Crystal  Symmetry  Case  Method  Remark  Harmonic vibrational wavenumber [cm^-1]  Harmonic mode frequency ω (64-site supercell, Brillouin zone sampled at one point) [cm^-1]  ω_harm (¹²C → ¹³C at the defect's C) [cm^-1]  Harmonic vibrational frequency with silicon-30 substituted for silicon-28 at a site 1.98 Å from the defect's carbon atom [cm^-1]
diamond cubic Si  Fd-3m  C on Si's site next to interstitial Co, charge 0, C2v symmetry, local vibrational mode: the highest of 3 found about its light atoms  DFT-r2SCAN  further local modes may be missing  636  634  616  634